DFT results

r²SCAN+rVV10 gives the reaction AsH3(g) → AsH2* + H* (dissociative adsorption) at neighbouring atoms of two dimers in one row (bare Si and bare Si) on clean Si(001)-2×1 (2.36 nm² cell) (remark: a state with two lone dangling bonds may have a lower, spin-polarized form) a zero-point correction to the reaction energy (from the separated reactants to the product) of 0.07 eV.